DFT results

F sitting interstitially at the (131) twin boundary in TiSi2 (C54 structure), one solute atom per 0.73 nm², with a the shortest axis and c the longest by RPBE (remark: not checked against measurements) → segregation energy from an interstitial site in bulk TiSi2 (negative if bound) (most stable site) -0.98 eV